Within r²SCAN+rVV10, monoclinic Pb2(SO4)F2 (C2/c) is found to have a ΔHf of -1.96 eV atom⁻¹. Within G0W0 with the Bethe-Salpeter equation (from r²SCAN), LiHS (Ama2) is found to have a theoretical optical band gap (G0W0-BSE) of 5.51 eV, a lowest direct excitonic transition energy from G₀W₀ and the Bethe–Salpeter equation of 5.51 eV and a theoretical excitonic binding energy entering the optical bandgap of 0.77 eV.